[r²SCAN shifted to the HSE06 gap + spin-orbit coupling] ordered SnTe0.2Se0.8 (I4, tetragonal): zero-frequency electronic refractive index = 6.02, ε∞ = 36.3, n(589 nm) = 4.89, long-wavelength Δn = 0.777, optical anisotropy Δn (589 nm) = 0.908, lowest photon energy with direct absorption coefficient α_dir ≥ 1 μm⁻¹ = 0.40 eV
[DFT-r2SCAN] YCuS2 (Pnma): elastic stiffness C11 = 112 GPa, elastic stiffness C12 = 46.4 GPa, elastic stiffness C13 = 63.3 GPa, elastic stiffness C22 = 135 GPa, elastic stiffness C23 = 48.4 GPa, elastic stiffness C33 = 135 GPa
[DFT-r2SCAN] Ga5Co6Ti (Cmmm, orthorhombic): volume = 11.9 A^3/atom
[r²SCAN+rVV10] C10H10BrNO3S (P-1, triclinic): effective electron mass along a direction 2° from [010] = 3.8 m_e, electron effective mass at 14° from the normal to the bc plane = 9.3 m_e